Computed values

According to rev-vdW-DF2, the reaction ZnF* + H* → Zn* + HF* on Ru(0001) (remark: this method puts whole depositions too far uphill) has a reaction energy with each species adsorbed separately of 0.90 eV. At the optB88-vdW//rev-vdW-DF2 level, breakdown of NH2NH already adsorbed on molybdenum (321) into NH2* and NH* (remark: not checked against measurements) shows a reaction energy with each species adsorbed separately of -2.76 eV. At the r²SCAN+rVV10//rev-vdW-DF2 level, the I-transfer step from adsorbed CoI2 to the Co(0001) surface, CoI2* → CoI* + I* (remark: this method puts whole depositions too far uphill) shows a reaction energy with each species adsorbed separately of 0.02 eV. According to HSE06-D3(BJ)//r²SCAN+rVV10, the reaction Si2H6(g) → Si2H5* + H* (dissociative adsorption; Si2H5 goes to the Ge atom and H to the Si atom) at neighbouring atoms of two dimers in one row (bare Si and bare Ge) on clean Si(001)-(2×1) (2.36 nm² cell) (remark: not checked against measurements; a state with two lone dangling bonds may have a lower, spin-polarized form) has a ΔE_rxn from the separated reactants to the product of -2.19 eV. At the RPBE//rev-vdW-DF2 level, the reaction AlFI2(a) → AlI2(a) + F(a) on Al-terminated γ-TiAl(110) (remark: this method puts whole depositions too far uphill) shows a reaction energy with each species adsorbed separately of 0.32 eV. According to rev-vdW-DF2//r²SCAN+rVV10, the etch step HF(g) → F (on 1 Zr) + H (on 1 O) (HF splitting its H-F bond, starting over Zr and O) on adsorbate-free monoclinic ZrO2(001) (1.07 nm² cell) (remark: not checked against measurements; the surface is metastable, as it has a lower form) has a reaction energy ΔEr (product relative to isolated reactants) of -2.73 eV. At the optB88-vdW//rev-vdW-DF2 level, H transfer from adsorbed CpH to the Al/Ir-terminated IrAl(110) surface to form adsorbed Cp (remark: not checked against measurements) shows a reaction energy with each species adsorbed separately of 0.14 eV. According to ωB97M-V//r²SCAN+rVV10, the reaction C2F3O2* + H2O → CF3COOH + OH* at a full inhibitor layer of CF3COOH (bound by CF3COOH + NH2* → C2O2F3* + NH3; 3.4 per nm²) on a-Si3N4 with an areal density of 4.3 per nm² for NH2 and 4.3 per nm² for NH (1.16 nm² cell) (remark: r2SCAN+rVV10 missed its lab check on layers' densities and losses; its edge-sharing tetrahedra may be unusually reactive; one patch of a glass that a learned potential made; the slab has a lower form) has a reaction energy with the products still adsorbed, referenced to the separated reactants of -0.74 eV, a reaction energy including product desorption, relative to the separated reactants of 0.06 eV and a product desorption energy of 0.80 eV.